Calculated properties

We ran r²SCAN+rVV10//rev-vdW-DF2 on the reaction MoOCl4(g) + 4/3 CH3OH(g) → Mo(s) + 1/3 CO2(g) + CO(g) + 4 HCl(g) + 2/3 H2O(g) (remark: this method missed its lab check, putting depositions too far uphill) and found that its electronic energy of reaction is 2.83 eV, its reaction free energy at 200 °C with each gas at 1 bar is 0.04 eV, its reaction free energy at 300 °C with each gas at 1 bar is -0.44 eV and its reaction free energy at 400 °C with each gas at 1 bar is -0.93 eV.